Task: estimate the DFT-HSE06 result for a F–vacancy defect pair (F$_\text{O}$–V$_\text{Al}$) in α-aluminum(III) oxide (space group No. 167) (charge -1, spin 1/2, about C1 symmetry, nucleus: F with 3 Al at 1.84 to 2.05 Å, part of the defect, 3.1 Å from the atom with the most spin) (remark: in a test radical the isotropic part was over 25% off the all-electron value).
Answer: principal ¹⁹F hyperfine value (smallest in size) -4.74 MHz, principal ¹⁹F hyperfine value (middle in size) -4.89 MHz, principal ¹⁹F hyperfine value (largest in size) 5.76 MHz and core-polarization part of the isotropic ¹⁹F hyperfine coupling -0.95 MHz

Task: estimate the DFT-HSE06 result for a F–F defect pair (F$_\text{O}$–F$_\text{O}$) in m-hafnium(IV) oxide (charge -1, spin 1/2, on the O site with 3 Hf at a mean 2.08 Å and the O site with 3 Hf at a mean 2.08 Å, about C1 symmetry, nucleus: F with 2 Hf at 2.16 to 2.17 Å, 1 F at 2.28 Å and 2 O at 2.44 to 2.47 Å, part of the defect, 2.96 Å from the atom with the most spin) (remark: in a test radical the isotropic part was over 25% off the all-electron value).
Answer: principal ¹⁹F hyperfine value (smallest in size) 18.2 MHz, principal ¹⁹F hyperfine value (middle in size) 18.8 MHz, principal ¹⁹F hyperfine value (largest in size) 35.8 MHz and core-polarization part of the isotropic ¹⁹F hyperfine coupling -2.97 MHz

Q: What does DFT-HSE06 give for F on O's site next to F on O's site in alpha-quartz SiO2 (space group P3221) (charge +1, spin 1/2, about C1 symmetry, nucleus: F with 1 Si at 1.59 Å, part of the defect, 2.68 Å from the atom with the most spin) (remark: this charge is never the stable one; in a test radical the isotropic part was over 25% off the all-electron value)?
A: The principal ¹⁹F hyperfine value (smallest in size) is 321 MHz, the principal ¹⁹F hyperfine value (middle in size) is 323 MHz, the principal ¹⁹F hyperfine value (largest in size) is 836 MHz and the core-polarization part of the isotropic ¹⁹F hyperfine coupling is -110 MHz.

Q: What does DFT-HSE06 give for a F–H defect pair (F$_\text{i}$–H$_\text{i}$) in bixbyite diindium trioxide (charge +1, spin 1/2, about C1 symmetry, nucleus: F with 3 In at 2.14 to 2.40 Å and 1 O at 2.43 Å, part of the defect, 4.72 Å from the atom with the most spin) (remark: the defect's images may have set the spin's place; in a test radical the isotropic part was over 25% off the all-electron value)?
A: The principal ¹⁹F hyperfine value (smallest in size) is -32.1 MHz, the principal ¹⁹F hyperfine value (middle in size) is -33.4 MHz, the principal ¹⁹F hyperfine value (largest in size) is 109 MHz and the core-polarization part of the isotropic ¹⁹F hyperfine coupling is -31.8 MHz.

Q: What does DFT-HSE06 give for a F–F defect pair (F$_\text{C}$–F$_\text{i}$) in 4H-carborundum (space group No. 186) (4H polytype, charge +1, spin 1/2, on the quasi-cubic site of C, about C1 symmetry, nucleus: F with 2 Si at 1.76 to 1.82 Å, part of the defect, 1.82 Å from the atom with the most spin) (remark: probably depends on the cell's size; in a test radical the isotropic part was over 25% off the all-electron value)?
A: The principal ¹⁹F hyperfine value (smallest in size) is 776 MHz, the principal ¹⁹F hyperfine value (middle in size) is 785 MHz, the principal ¹⁹F hyperfine value (largest in size) is 802 MHz and the core-polarization part of the isotropic ¹⁹F hyperfine coupling is 16.7 MHz.

Task: estimate the DFT-HSE06 result for a F–F defect pair (F$_\text{O}$–F$_\text{i}$) in InGaZnO$_4$ (indium gallium zinc oxide) (space group No. 10) (Ga and Zn ordered in rows, charge +1, spin 1/2, on the O site with 2 Ga and 2 Zn at a mean 1.99 Å, about C1 symmetry, nucleus: F with 1 Ga at 1.91 Å and 2 Zn at 1.95 to 2.07 Å, part of the defect, 2.33 Å from the atom with the most spin) (remark: in a test radical the isotropic part was over 25% off the all-electron value).
Answer: principal ¹⁹F hyperfine value (smallest in size) -12.6 MHz, principal ¹⁹F hyperfine value (middle in size) -13.5 MHz, principal ¹⁹F hyperfine value (largest in size) 101 MHz and core-polarization part of the isotropic ¹⁹F hyperfine coupling -24.5 MHz